First-principles data

crystal, space group, case, theory, remark, result
FeIr2(001) surface, Cmcm, "FeIr2-terminated, with FeIr2 beneath", r²SCAN, -, local magnetic moment of the topmost Fe atoms 3.28 μB
GaInSb (Ga fraction 0.378), F-43m, configurationally random alloy, r2SCAN+rVV10, -, average first-neighbour Ga–Sb interatomic distance 2.67 angstrom; average first-neighbour In–Sb interatomic distance 2.81 angstrom
alpha-SnO, P4/nmm, dilute Co solute, r2SCAN+rVV10, it replaces Sn; with a chemical potential of 0.0 eV for the replaced atom, impurity solution energy relative to its pure element 1.34 eV
Pb0.756Zn0.244Se, Fm-3m, configurationally random alloy, r2SCAN+rVV10, "The cell didn't keep the structure that is given, since its atoms moved up to 1.0 Å from their sites, so its values are those of a distorted form", avg. interatomic distance for bonded Pb–Se pairs 3.09 angstrom; avg. interatomic distance for bonded Zn–Se pairs 2.94 angstrom